SiCl$_{2}$CH$_{3}$ on Ru(0001) / rev-vdW-DF2 (remark: this method missed its lab check) / formation energy w.r.t. CH$_{4}$(g) + SiH$_{4}$(g) + HCl(g) + H$_{2}$(g) -3.51 eV
O-precovered Mo(110) (10.7 O per nm²) with adsorbed SiH$_{3}$, 1.12 nm² cell / r2SCAN+rVV10//rev-vdW-DF2 (remark: the same calculation in rev-vdW-DF2 missed its lab check on clean surfaces; the layer rearranges into a higher form than its reference, and a lower one may exist; an adsorbed state may be short-lived; the layer has a lower arrangement that the search missed) / formation energy ΔE$_{f}$ with respect to gaseous SiH$_{4}$ and H$_{2}$ -1.44 eV / change in adsorbate binding energy from the clean surface (positive = weakened, negative = strengthened) 0.92 eV
oxygen interstitial in a-InGaZnO$_{4}$, at a site where it rests at charge 0 as a peroxide ion, with O bonded to Ga at 2.04 Å, Zn at 2.16 Å, In at 2.27 Å, and O bonded to Ga at 2.06 Å, Ga at 2.15 Å, In at 2.42 Å, Fermi level at the conduction band minimum, against ½O2 / DD-PBE0 (remark: a learned potential made the glass; not checked against measurements, and a related check on crystals missed; one site in one model) / E^f (q = 0) 0.81 eV / E^f (q = -2) -1.64 eV
Zn(C$_{2}$H$_{5}$) on Ir(111) / RPBE//rev-vdW-DF2 (remark: the same calculation in rev-vdW-DF2 missed its lab check) / formation energy (reference species: Zn(s), CH$_{4}$(g), H$_{2}$(g)) 0.81 eV
Rh(CO)$_{2}$ on Rh(111) / optB88-vdW//rev-vdW-DF2 (remark: the same calculation in rev-vdW-DF2 missed its lab check) / E$_{f}$ (vs. Rh(s), CH$_{4}$(g), H$_{2}$O(g), H$_{2}$(g)) 2.41 eV